{"formula": "Cu3TaSe2S2", "sg": "Cmm2, orthorhombic", "case": "(110) slab, atoms: as cut", "xc": "r²SCAN+rVV10", "VBM depth below vacuum (semi-local functional) [eV]": 4.47, "χ (semilocal DFT) [eV]": 2.63}